Relaxed structures from a DFT study of a free-standing 0.98 nm diameter [100] nanowire of PtSi (Pnma); 28 atoms per repeat

They can include metastable forms, forms that only their symmetry keeps from distorting, and reference structures, such as a clean host or a free molecule. Many lattices were held, and may come from another functional.

A wire (14 Pt and 14 Si atoms), relaxed in PBEsol:
28
Lattice="5.6158 0 0 0 20.9 0 0 -10.45 18.0999" pbc="T F F"
Si 4.643 3.97 4.406
Si 4.643 6.48 4.406
Si 0.899 5.225 5.513
Pt 2.817 3.819 6.088
Pt 2.817 6.631 6.088
Pt 5.537 3.274 6.625
Pt 5.537 7.176 6.625
Si 4.312 5.225 7.399
Si 3.794 1.846 7.49
Si 3.794 8.604 7.49
Si 1.702 3.33 8.193
Si 1.702 7.12 8.193
Pt 0.005 1.969 9.13
Pt 0.005 8.481 9.13
Pt 2.611 5.225 9.315
Pt 5.443 5.225 9.525
Pt 2.813 1.931 9.69
Pt 2.813 8.519 9.69
Si 4.454 3.352 10.604
Si 4.454 7.098 10.604
Si 1.017 1.96 11.32
Si 1.017 8.49 11.32
Si 1.598 5.225 11.565
Pt 2.804 3.326 12.258
Pt 2.804 7.124 12.258
Pt 0.018 3.768 12.577
Pt 0.018 6.682 12.577
Si 3.817 5.225 13.315

A wire (14 Pt and 14 Si atoms), relaxed in r2SCAN:
28
Lattice="5.6158 0 0 0 20.9 0 0 -10.45 18.0999" pbc="T F F"
Si 4.66 3.979 4.378
Si 4.66 6.471 4.378
Si 0.901 5.225 5.495
Pt 2.819 3.813 6.076
Pt 2.819 6.637 6.076
Pt 5.531 3.277 6.614
Pt 5.531 7.173 6.614
Si 4.3 5.225 7.402
Si 3.803 1.818 7.482
Si 3.803 8.632 7.482
Si 1.71 3.291 8.171
Si 1.71 7.159 8.171
Pt 0.009 1.955 9.131
Pt 0.009 8.495 9.131
Pt 2.544 5.225 9.288
Pt 5.379 5.225 9.551
Pt 2.815 1.92 9.695
Pt 2.815 8.53 9.695
Si 4.464 3.316 10.626
Si 4.464 7.134 10.626
Si 1.027 1.931 11.335
Si 1.027 8.519 11.335
Si 1.598 5.225 11.576
Pt 2.807 3.329 12.276
Pt 2.807 7.121 12.276
Pt 0.025 3.753 12.591
Pt 0.025 6.697 12.591
Si 3.825 5.225 13.337
